Calculated properties

| Compound | Symmetry | System | Functional | Remark | Result |
|---|---|---|---|---|---|
| gas-phase reaction AlBr3(thf) → AlBr3 + THF | - | thf: tetrahydrofuran | PBE0-D3(BJ) | this method missed its lab check | bond dissociation enthalpy at 298 K 144.5 kJ/mol; ΔS<sub>rxn</sub> at 298 K and 1 bar 166 J/(mol K) |
| (2×1)-reconstructed Si(100) with one Cl on every dimer atom after Cl→F exchange of 3.4 per nm² | - | reaction Cl(surface) + HF(g) → F(surface) + HCl(g), 1.18 nm² cell | (RPA+rSE)@PBEsol//r2SCAN+rVV10 | r2SCAN+rVV10 missed its lab check on metals | coverage-averaged reaction energy, 0 → this coverage -0.25 eV |
| a-InGaZnO<sub>4</sub> at a low density of 5.24 g/cm³ | - | Zn atom (with a share of the trapped electrons; neighbours O at 2.02, 2.03 and 2.07 Å; nearest metal Ga at 2.63 Å; 1.59 Å from the defect) at an O vacancy holding one H (charge -1; as H on metal; the missing O was bonded to 1 Ga and 2 Zn; nearest metals Zn at 1.3 Å, Zn at 1.6 Å, Ga at 1.7 Å, In at 3.1 Å and Zn at 3.5 Å) | DFT (r2SCAN) | such values missed their lab check; a learned potential made the glass; metals trap two of the electrons, and in HSE06 such forms are almost never as stable as charge +1 | C_Q(⁶⁷Zn) -14.5 MHz; asymmetry parameter η of the electric field gradient tensor 0.48 |
| an SnS-type monolayer of GeSe | - | relaxed from a polar start | r2SCAN+rVV10 | not checked against measurements | shortest Ge-Se bond distance (Ge coordination number 5) 2.53 angstrom; largest Ge-Se separation within the 5-atom coordination shell of Ge 3.45 angstrom |
| splitting of a C6 chain into CCCC and C2 (all adsorbed) on the silicon-terminated (10-12) face of TaSi<sub>2</sub> | - | chain-C6: a chain of bare carbon atoms | optB88-vdW//rev-vdW-DF2 | not checked against measurements | reaction energy with each species adsorbed separately 0.06 eV |
| bare Cu(111) slab | - | reaction Ru(EtCp)2 → C14H17Ru* + H* (by C-H scission; Ru(EtCp)2 = bis(ethylcyclopentadienyl)ruthenium) at a full inhibitor layer of ethanol (bound by EtOH → C2H5O* + ½ H2; 4.7 per nm²), 1.48 nm² cell | r2SCAN+rVV10 | not checked against measurements; an unconfirmed saddle; the inhibitors move aside, over an unknown barrier | transition-state energy referenced to the reactants at infinite separation 1.06 eV; activation barrier from the adsorbed state 1.64 eV; TS energy on the inhibited surface relative to that on the uninhibited surface, each at its best site 1.11 eV |
| unmodified tungsten (110) | - | ordered monolayer of the alkyne C20H38 (R-C≡CH → RCC* + ½ H2, R = octadecyl), 3.54 molecules per nm², 1 per cell | rev-vdW-DF2 | not checked against measurements | ΔE<sub>rxn</sub> per molecule (vs uncoated surface + gas, negative if favourable) -5.30 eV; grafting energy per unit area from the vapour onto the ungrafted surface (negative = favourable) -18.8 eV/nm²; bare-surface work function Φ<sub>0</sub> 5.06 eV |
| reaction GeH<sub>3</sub>I⁺(g) → GeH<sub>3</sub>⁺(g) + I(g) | - | - | ωB97M-V//ωB97X-D3(BJ) | not checked against measurements | dissociation energy D_0 1.42 eV |
| the gas-phase reaction Ti(OiPr)4 → TiH(OiPr)3 + Me2CO | - | - | ωB97M(2)//PBE0-D3(BJ) | not checked against measurements; the saddle lies below the separated products | ΔH‡_298K for a single step 190.2 kJ/mol |
| F on O's site in amorphous Ga-Zn oxide (Ga:Zn = 1:2) | - | at an O site originally bonded to Zn at 1.90 Å, Zn at 1.92 Å, Zn at 1.95 Å, Zn at 2.04 Å, Fermi level at the conduction band minimum, against ½F2 and ½O2 | DFT (r2SCAN) | a learned potential made the glass; not checked against measurements; one site in one model | energy of formation for charge state +1 -0.87 eV |
| chlorine-passivated germanium (111) surface | - | reaction SiH2(g) + Cl* → SiH2Cl* (insertion in a surface bond) at a surface Ge atom, 1.25 nm² cell | r2SCAN+rVV10 | not checked against measurements; a structure isn't fully relaxed | adsorption energy before reaction, E(adsorbed) − E(separated) -0.42 eV |
| reaction Al(iPr-amd)* → Al* + iPr-amd* on Al/Co-terminated CoAl(110) | - | iPr-amd: N,N'-diisopropylacetamidinate | optB88-vdW//rev-vdW-DF2 | this method puts whole depositions too far uphill | reaction energy with each species adsorbed separately 1.03 eV |
| Ge-H oxidation of the Ge model cluster GeH(GeH<sub>3</sub>)<sub>2</sub>-H by HO<sub>2</sub>⁻(aq) | - | 4 further explicit waters, etchant at 1 mol/L, one-step oxidation | r2SCAN-D4/SMD//B3LYP-D4 | this method missed its lab check | complexation free energy at 25 °C (reactant complex minus separated reactants) 19.7 kJ/mol; relative free energy of the TS (Ge-H and O-O cleavage with Ge-O and H-O formation, separated reactants = 0, 25 °C) 71.8 kJ/mol; Gibbs free energy of the product complex relative to the separated reactants at 25 °C -335.8 kJ/mol |
| H at an interstitial site of the Σ5(210)[001] STGB in Al<sub>3</sub>Sc (L12 structure) | - | 2.68 solute atoms per nm² | PBEsol + Landauer transport | the same calculation in r2SCAN missed its lab check on pure metals' clean boundaries; may not be converged | increase in resistance-area product over the clean boundary 0.22 fΩ m²; area-normalized resistance 1.70 fΩ m²; electron reflection coefficient R (mean) 49.6 %; Landauer G/A 0.2917 ×10¹⁵ S/m² |
| [GeF<sub>4</sub>(OH)(H<sub>2</sub>O)]⁻ dissolved in water | - | octahedral, singlet | B3LYP-D4/C-PCM with 12 explicit outer waters | - | mean distance from germanium to the coordinated fluorine atoms 1.837 angstrom; average Ge–O(hydroxide) bond length 1.836 angstrom; d<sub>avg</sub>(Ge–OH₂) 1.980 angstrom; count of donated hydrogen bonds to outer-sphere water 3; hydrogen-bond number N<sub>HB</sub> (donor: outer waters, acceptor: solute) 7 |
| dissociative electron attachment to gas-phase WH<sub>2</sub>Cl<sub>3</sub> yielding WHCl<sub>3</sub>⁻ + H | - | - | PBE0-D3(BJ)//ωB97X-D3(BJ) | not checked against measurements; a structure keeps a stray imaginary mode | thermodynamic energy threshold E<sub>thr</sub> at 0 K 0.31 eV |
| O interstitial in an amorphous In-Ga mixed oxide (In:Ga = 1:2 by moles of metal) | - | at a site where it rests at charge 0 as a peroxide ion, with O bonded to Ga at 1.88 Å, Ga at 2.12 Å, and O bonded to Ga at 2.00 Å, Ga at 2.01 Å | DD-PBE0 | a learned potential made the glass; not checked against measurements, and a related check on crystals missed; a single hole may be bound too weakly; one site in one model; includes a lasting rearrangement of the glass | effective U of the defect -0.02 eV |
| Fe + Sb system (two neutral atoms in free space) | - | lowest electronic state found, spin-unrestricted | scalar-relativistic Hartree-Fock | unlike r2SCAN's | N↑ − N↓ at 2 Å separation 3; N↑ − N↓ at 2.2 Å separation 3 |
| nonpolar orthorhombic Pbcn polymorph of Hf<sub>0.5</sub>Zr<sub>0.5</sub>O<sub>2</sub> at an Te cation fraction of 6.25% | - | stress-free, one quasi-random Hf15Zr15Te2O64 cell | DFT (r2SCAN) | not checked against measurements | shortest cell edge in the pseudocubic setting 4.977 angstrom; intermediate pseudocubic lattice constant 5.242 angstrom; maximum pseudocubic lattice parameter 5.727 angstrom |
| TiN | Fm-3m, no. 225 | mode I cleavage on (311), with a stepped cut in a cell of 5.18 × 5.98 Å at 107° | RPBE on rescaled r2SCAN geometries | not checked against measurements | relaxed cleavage energy (sum over both faces, most stable structure found in r2SCAN) 3.79 J/m² |
| atomic Cl adsorbed on dried amorphous SiO2, with strained, exposed Si and 1.4 free OH per nm² | - | coverage 0.69 per nm² | rev-vdW-DF2//r2SCAN+rVV10 | the same calculation in r2SCAN+rVV10 missed its lab check; one small patch, and a learned potential made the glass; the surface is metastable, as it has a lower form | adsorption energy (negative if bound) -1.16 eV; adsorption energy with respect to 1/2 Cl<sub>2</sub>(g) 0.26 eV |
| Ir | Fm-3m, no. 225 | in tension along [211], other stresses relaxed | RPBE | - | true tensile stress at 1% strain 5.23 GPa; true tensile stress at 2.5% strain 12.3 GPa; true tensile stress at 5% strain 22.1 GPa |
| sinoite (Si<sub>2</sub>N<sub>2</sub>O) | - | oxygen-on-nitrogen antisite defect, charge -2, spin 1/2, about C1 symmetry, nucleus: O with 3 Si at 1.75 to 1.88 Å, part of the defect, 1.78 Å from the atom with the most spin | PBEsol on HSE06 geometries | this charge is never the stable one | isotropic ¹⁷O HFCC -0.14 MHz; anisotropic ¹⁷O hyperfine coupling constant b (A∥ = a + 2b) -9.46 MHz; ¹⁷O quadrupole coupling constant -2.01 MHz; Voronoi spin population of the atom 0.058 electrons |
| antipolar orthorhombic (Pbca) Hf0.5Zr0.5O2 with W on 12.5% of the cation sites and compensating vacancies on 6.25% of the cation sites | - | stress-free, one quasi-random Zr14Hf12W4O64 cell | r2SCAN+rVV10 | - | CN_eff(W) 5.9; mean bond distance of W to its bonded neighbours 1.951 angstrom; CN_eff(Hf) 6.6; mean bond distance of Hf to its bonded neighbours 2.124 angstrom; CN_eff(Zr) 6.6; mean bond distance of Zr to its bonded neighbours 2.138 angstrom |
| the gas-phase reaction MoCl4(OiPr) → MoCl4 + OiPr | - | - | r2SCAN-D4//PBE0-D3(BJ) | not checked against measurements | bond dissociation enthalpy at 298 K 240.6 kJ/mol |
| β-Ga<sub>2</sub>O<sub>3</sub> | - | technetium substitutional on gallium, in its lowest form at each charge | hybrid DFT (HSE06) | the supercell may bias an open shell's anisotropy; not checked against measurements | change in defect formation energy at -1.5% volumetric strain under hydrostatic deformation, charge state 0 79 meV; change in defect formation energy at +1.5% volumetric strain under hydrostatic deformation, charge state 0 -76 meV; change in defect formation energy at -2% biaxial strain in the (001) plane for charge state 0 175 meV; change in defect formation energy at +2% biaxial strain in the (001) plane for charge state 0 -188 meV; formation energy change ΔE<sub>form</sub> of the defect in charge state 0 (uniaxial stress ∥ [100], -1% strain) 9 meV; formation energy change ΔE<sub>form</sub> of the defect in charge state 0 (uniaxial stress ∥ [100], +1% strain) -8 meV |
| hafnon (HfSiO<sub>4</sub>) | - | phosphorus substitutional on silicon, charge -2, spin 1/2, about C1 symmetry, nucleus: P with 3 O at 1.66 to 1.80 Å and 1 Si at 2.44 Å, part of the defect and with the most spin | r2SCAN on HSE06 geometries | this charge is never the stable one; the isotropic part lacks core polarization | isotropic ³¹P hyperfine coupling constant 1908 MHz; dipolar ³¹P hyperfine coupling T (A∥ = A<sub>iso</sub> + 2T) 183 MHz |
| CH<sub>3</sub>CHCHC* → CH<sub>2</sub>CHCHC* + H* on Rh(111) | - | - | r2SCAN+rVV10//rev-vdW-DF2 | not checked against measurements; the slab's lower magnetic state isn't used | reaction energy with each species adsorbed separately -0.44 eV |
| adsorbed CCHCHCHC on Sc–Si-terminated ScSi(010) (lattice constants ordered c < a < b) | - | - | rev-vdW-DF2 | - | adsorbate net charge from Bader charge analysis -3.20 e; work function change upon adsorption at one adsorbate per 1.16 nm² 0.35 eV; ω<sub>max</sub> of the adsorbate (harmonic) 3042 cm-1 |
| Ne + Kr system (two neutral atoms in free space) | - | lowest electronic state found, the interaction energy over the bare nuclei's repulsion | scalar-relativistic r2SCAN | this method missed its lab check on noble gases' repulsion below 80 eV | screening function χ at an internuclear separation of 2.8 Å 4.05e-05; screening function χ at an internuclear separation of 3 Å 1.32e-05 |
| neutral Pt atom interacting with a second neutral Pt atom in vacuum | - | lowest electronic state found, spin-unrestricted | scalar-relativistic r2SCAN | - | ⟨S**2⟩ at r = 0.45 Å 2.01; ⟨S**2⟩ at r = 0.5 Å 0.00; ⟨S**2⟩ at r = 0.6 Å 0.77; ⟨S**2⟩ at r = 0.7 Å 0.88; ⟨S**2⟩ at r = 0.8 Å 2.01; ⟨S**2⟩ at r = 0.9 Å 2.01 |
| amorphous HfO2 with 6.7 OH per nm² | - | reaction O-H* + HfCp2Me2 → O-Hf(C5H5)Me2* + CpH (HfCp2Me2 = bis(cyclopentadienyl)dimethylhafnium) at a full inhibitor layer of butanethiol (bound by BuSH + OH* → C4H9S* + H2O; 3.3 per nm²), 1.19 nm² cell | ωB97M-V//r2SCAN+rVV10 | not checked against measurements; a surface atom is drawn up, over an unknown barrier; one patch of a glass that a learned potential made | final-state energy with products adsorbed, relative to reactants at infinite separation 1.19 eV |